Calculated properties

When Ca3Ir2In2 (space group Pbcm) is calculated with r2SCAN, the magnetization M is 0.00 Bohr magnetons per atom. We ran r2SCAN on LuRuO4 (space group P2_1/c) and found that its magnetization M is 0.00 Bohr magnetons per atom. We ran r2SCAN+rVV10 on HgCN2 (space group P2_1/c) and found that its magnetization M is 0.00 Bohr magnetons per atom. When Ni3Bi2S2 (space group C2/m) is calculated with r2SCAN+rVV10, the magnetization M is 0.00 Bohr magnetons per atom. We ran HSE06 on Zn3Ni36VO40 (space group P-1) (remark: the magnetic order is undecided) and found that its magnetization M is 0.06 Bohr magnetons per atom. We ran r2SCAN on Ba7MnAl16O32 (space group P1) (remark: the magnetic order is undecided) and found that its magnetization M is 0.09 Bohr magnetons per atom. When LaPd (space group Cmcm) is calculated with r2SCAN, the magnetization M is 0.00 Bohr magnetons per atom. When Sc3AlC3 (space group Pmma) is calculated with r2SCAN+rVV10, the magnetization M is 0.00 Bohr magnetons per atom. When Sm2C2Te (space group C2/m) is calculated with HSE06 (remark: 4f moments left out), the magnetization M is 0.00 Bohr magnetons per atom. We ran r2SCAN on Y2CoC (space group Cmcm) (remark: the magnetic order is undecided) and found that its magnetization M is 0.00 Bohr magnetons per atom. We ran r2SCAN on CaAc2S4 (space group I-42d) and found that its magnetization M is 0.00 Bohr magnetons per atom. We ran r2SCAN on W5Mo (space group Cmmm) and found that its magnetization M is 0.00 Bohr magnetons per atom.